{"formula": "Zr3Zn", "sg": "P4/mmm", "xc": "GGA-PBEsol", "formation energy [eV per atom]": -0.13}
{"formula": "Sn17Te7S24Cl20", "sg": "P1", "xc": "r2SCAN+rVV10", "formation energy [eV per atom]": -0.69}
{"formula": "ZnNi4O8", "sg": "P63mc", "xc": "r2SCAN+U", "formation energy [eV per atom]": -0.96}
{"formula": "trigonal As2 Hf1 I2 Zn2", "sg": "P3̄m1", "xc": "r²SCAN", "formation energy [eV per atom]": -0.57}
{"formula": "AcRh3O6", "sg": "C2/m", "xc": "r²SCAN", "formation energy [eV per atom]": -1.62}
{"formula": "rhombohedral Fe1 O2 Pt1", "sg": "R3̄m", "xc": "r2SCAN+U", "formation energy [eV per atom]": -1.14}
{"formula": "monoclinic Os1 P3 Ru2 Ti3", "sg": "Cm", "xc": "r2SCAN+rVV10", "formation energy [eV per atom]": -1.06}
{"formula": "FeAu2RhO4", "sg": "P2/m", "xc": "r2SCAN+U", "formation energy [eV per atom]": -0.92}
{"formula": "RaS", "sg": "Fm-3m", "xc": "r²SCAN", "formation energy [eV per atom]": -2.27}
{"formula": "RePN4", "sg": "I-4", "xc": "r²SCAN", "formation energy [eV per atom]": -0.06}
{"formula": "triclinic O26 Sb1 Ta3 Zr8", "sg": "P1", "xc": "r²SCAN", "formation energy [eV per atom]": -3.33}
{"formula": "BaRu4P12", "sg": "Im-3", "xc": "r²SCAN", "formation energy [eV per atom]": -0.67}